Calculated properties

Task: estimate the LDA result for Zr₂AuNiCu₂In₂ (P4̄m2).
Answer: theoretical bandgap energy 0.00 eV